Calculated properties

Formula	Symmetry	System	Functional	Result
InSiP	R3m	-	PET-MAD-S 1.6 (machine-learned potential)	c44 31.68 GPa; isotropic Poisson ratio (VRH) 0.276; empirically predicted hardness H_V 5.606 GPa; longitudinal sound velocity v_l (polycrystalline) 5.435 km s⁻¹; polycrystalline shear wave velocity 3.026 km s⁻¹; Debye temperature (elastic) 349.1 K
Bi2Ti4O11	C2/m	uniaxial strain ε = +1% along [010]	DFT-HSE06	lowest zone-center optical phonon frequency (negative if imaginary) -71.73 cm^-1